We ran rev-vdW-DF2 on the band of the Hf-O stretch of O bonded to Hf and La (mixed with the Si-O stretch of OH bonded to Hf and Si; one mode per cell) at the reacting site after the step La-O-H* + HfCl4 → La-O-HfCl3* + HCl (earlier: LaCp3 binds at O-H and loses Cp as CpH, then H2O replaces the grafted group's Cp with OH, releasing CpH (twice)) on hydroxylated α-cristobalite SiO$_{2}$(101) (single silanols, 4.9 OH/nm²) (slab model with a cell area of 1.6 nm²) (remark: not checked against measurements; the product may have lower forms) and found that its IR intensity per cell with the field normal to the surface is 3.0 km/mol.
When the band of the Si-N stretch of NH2 bonded to Si (mixed with the motion of the slab's own bonds; the higher in wavenumber of 2 such; 2 modes per cell) at the reacting site after the step N-HfCl(NH2)2* + NH3 → N-Hf(NH2)3* + HCl (earlier: HfCl4 binds at N-H and loses Cl as HCl, then NH3 replaces the grafted group's Cl with NH2, releasing HCl (twice)) on β-Si3N4(0001) with 6.0 NH2 and 6.0 NH per nm² (1.5 nm² cell) is calculated with GGA-PBEsol (remark: not checked against measurements; the product may have lower forms; less sure, as it couples to atoms that were held), the IR intensity per cell with the field normal to the surface is 71 km/mol.
We ran rev-vdW-DF2 on the band of the bend of CH bonded to two C and Hf (the 5th highest in wavenumber of 6 such; 2 modes per cell) at the reacting site after the step HfCp(NMe2)3 → Hf(C5H5)(NMe2)2* + NMe2* on clean Si(100)-p(2×2) with buckled dimers (slab model with a cell area of 1.2 nm²) (remark: not checked against measurements; the product may have lower forms) and found that its IR intensity per cell with the field normal to the surface is 0.0 km/mol.